When a Sb_Zn center in ZnO (zinc oxide) (q = +3, n_def = 1 × 10²⁰ cm⁻³, no scattering by free carriers) is calculated with PBEsol (partly with r²SCAN force constants) + T-matrix and Boltzmann transport (remark: the same calculation in r2SCAN missed its lab check on dopants that give free carriers; the change in the bonds probably reaches beyond the atoms calculated), the ⟨τph-def⁻¹⟩ at 1.5 THz (mass difference only) is 1.2 ns⁻¹, the ⟨τph-def⁻¹⟩ at 2 THz (mass difference only) is 6.9 ns⁻¹, the ⟨τph-def⁻¹⟩ at 3 THz (mass difference only) is 21 ns⁻¹ and the ⟨τph-def⁻¹⟩ at 4 THz (mass difference only) is 15 ns⁻¹. We ran rev-vdW-DF2 on Zn on Mo's site in free-standing monolayer 2H-MoSe2 (remark: a lower bound, as the guest's own compounds aren't counted; not checked against measurements) and found that its E_f(q = 0), Mo-rich, μ_Zn = μ(hcp Zn) is 4.51 eV and its E_f(q = 0), Se-rich, μ_Zn = μ(hcp Zn) is 2.66 eV. We ran r²SCAN+rVV10 on bis(ethylcyclopentadienyl)ruthenium adsorbed on a full inhibitor layer of butyltrihydroxysilane (bound by Si(nBu)(OH)3 → SiC4H11O3* + H*; 2.8 per nm²) on amorphous SiO₂ with a methylated surface, used as a model of SiOCH, having 2.8 Si-CH₃ and 1.4 OH per square nanometer (1.45 nm² surface unit cell) (remark: one patch of a glass that a learned potential made; the slab may have a lower form) and found that its smallest adsorbate–inhibitor H–H separation is 2.25 angstrom, its Ru height of the precursor above the pristine layer's top heavy atom is 0.4 angstrom and its sum of the Bader net atomic charges over the adsorbed molecule is 0.01 e. When gaseous CBr3I (name: tribromoiodomethane) is calculated with r²SCAN-D4//ωB97X-D3(BJ) (remark: not checked against measurements; the ion is at best metastable), the ionization energy (adiabatic, cation rearranged) is 9.26 eV. When Ti₂AlC MAX phase (P6₃/mmc) ((112̄0)-oriented single crystal, current direction [11̄00], completely diffuse boundary scattering at the surfaces) is calculated with r²SCAN + a Boltzmann size-effect model (remark: not checked against measurements; its bulk resistivity comes from a calculation that missed its lab check), the film resistivity ρ at t = 5 nm, T = 295 K is 17.3 μΩ·cm, the film resistivity ρ at t = 10 nm, T = 295 K is 13.3 μΩ·cm and the film resistivity ρ at t = 20 nm, T = 295 K is 10.9 μΩ·cm. When a bilayer of α-In2Se3-type Ga2S3 (fourfold side down) in AbBcA CaAbC stacking (sites lettered from the bottom, anions in capitals) is calculated with rev-vdW-DF2 (remark: not checked against measurements; sensitive to the choice of valence shells), the energy relative to AbBcA BcCaB stacking is 5.35 meV per unit cell and the vertical distance between the nearest atomic planes of adjacent layers is 3.133 angstrom. When aqueous-phase Ge–F bond scission of [GeF₄-F]⁻ by OH⁻ (associative pathway, 3 additional explicit waters, etchant concentration 1 mol/L) is calculated with PBE0-D3(BJ)/SMD//B3LYP-D4 (remark: this method missed its lab check; the change with temperature is unreliable; continuum solvation is poor at so high a charge), the decadic logarithm of the Eyring–Polanyi rate per bond in s⁻¹ at 80 °C with etchant at 1 mol dm⁻³ is 4.2. We ran r²SCAN+rVV10 on (cyclopentadienyl)tris(dimethylamido)hafnium adsorbed on a full inhibitor layer of diethyl sulfide (bound by Et2S → C2H5S* + C2H5*; 2.7 per nm²) on clean W(110) (1.48 nm² surface unit cell) and found that its smallest adsorbate–inhibitor H–H separation is 2.13 angstrom, its Hf height of the precursor above the pristine layer's top heavy atom is 2.8 angstrom and its sum of the Bader net atomic charges over the adsorbed molecule is 0.00 e. We ran PBEsol on rescaled r²SCAN geometries on a freestanding nanowire (growth direction [100], diameter 0.75 nm) of TiSi₂ (titanium disilicide) (Fddd) (a < b < c setting, 15 atoms per wire unit cell, composition Ti₅Si₁₀, T = 300 K, transport along the wire axis) (remark: not checked against measurements; partly reconstructed from the ideal cut) and found that its ballistic conductance is 1.94 G₀, its G_ballistic/A is 0.345 ×10¹⁵ S/m², its ratio of ballistic conductance per cross-sectional area to that of the bulk is 0.513 and its σ/σ_bulk (same constant τ) is 0.234. When F atom loss on electron ionization of gaseous SiF₃(OCH₂CF₃) leaving a rearranged SiF₂(OCH₂CF₃)⁺ cation and 2 free electrons is calculated with ωB97M-V//ωB97X-D3(BJ) (remark: not checked against measurements), the thermochemical threshold at 0 K is 13.46 eV. When H₂S on the Si₀.₅Ge₀.₅(100) surface bearing OH on Si and H on Ge of every dimer in the alternate-side configuration (molecularly adsorbed at 0.82 per nm²) is calculated with HSE06-D3//r²SCAN+rVV10 (remark: not checked against measurements; one random arrangement of the alloy), the Ead (negative values indicate attraction to the surface) is -0.49 eV. When the Mo_Cu + B_i defect complex in Cu (copper) (Fm3̄m) (cell with 108 lattice sites, defect–defect distance 4.11 Å, 1 bridging host atom, B 6-fold coordinated to Cu) is calculated with PBEsol on rescaled r²SCAN geometries (remark: not checked against measurements; the lone B has another site of nearly the same energy), the binding energy (positive for attraction) is 0.019 eV.